{"formula": "KCNSe", "sg": "Pbcm", "case": "(010) surface, 10.0 Å film", "xc": "HSE06@PBE", "calculated lowest direct band-gap energy E_dir [eV]": 4.625}
{"formula": "LuScPd2", "sg": "Immm", "xc": "HSE12s", "DOS within ~0.4 eV of EF [states/eV per atom]": 0.506}
{"formula": "MgIr2Sn2", "sg": "Pmmn", "case": "neutral Mg vacancy, cell size N_atoms = 30", "xc": "r2SCAN+SOC", "DOS within ~0.4 eV of EF [states/eV per atom]": 0.402}
{"formula": "Pb7S4Se3", "sg": "Cm", "case": "neutral Se vacancy (site 2 of 3), cell size N_atoms = 42", "xc": "DFT-PBEsol", "calculated gap between the highest occupied and lowest unoccupied levels [eV]": 0.163, "calculated widest DOS gap near the Fermi level EF [eV]": 0.279}
{"formula": "LuLaO2", "sg": "R-3m", "case": "neutral La vacancy, cell size N_atoms = 28", "xc": "DFT-r2SCAN", "DOS within ~0.4 eV of EF [states/eV per atom]": 0.272}
{"formula": "Ga3AlP3As", "sg": "Pmm2", "xc": "DFT-PBEsol", "calculated widest DOS gap near the Fermi level EF [eV]": 1.289, "calculated gap between the highest occupied and lowest unoccupied levels [eV]": 1.289}
{"formula": "TiNbCo6", "sg": "Fm-3m", "case": "neutral Co vacancy, 32-atom cell, from the pure elements", "xc": "DFT-PBEsol", "remark": "doubtful: the cells may be in different spin or electronic states, so their differences needn't come from the stated change", "defect formation energy [eV]": 2.2}
{"formula": "SrMnF5", "sg": "C2/c", "xc": "DFT (LDA)", "remark": "not the ground state", "largest local magnetic moment (spin contribution) [Bohr magnetons]": 3.604}
{"formula": "tantalum disilicide (TaSi2)", "sg": "P3112", "case": "Al substitutional on Ta, 1 of 9 replaced", "xc": "DFT-r2SCAN", "a [angstrom]": 4.759, "unit-cell edge length c [angstrom]": 6.589, "mean dopant-site bond length (CN = 10) [angstrom]": 2.709, "relative change in volume per atom [%]": -0.116}
{"formula": "TaNbCu2Al2", "sg": "Amm2", "case": "neutral Nb vacancy, cell size N_atoms = 36", "xc": "DFT-r2SCAN", "average displacement of first-nearest-neighbor atoms away from the defect site [angstrom]": 0.004, "max. displacement of host atoms [angstrom]": 0.068}
{"formula": "Ti2Rh3", "sg": "I4/mmm", "xc": "DFT-PBEsol", "volume per atom [A^3/atom]": 14}
{"formula": "Fe3Pd5", "sg": "P4/mmm", "xc": "DFT-HSE06", "remark": "doubtful: it includes the strain energy of another functional's geometry", "formation energy from the elements [eV per atom]": -0.3}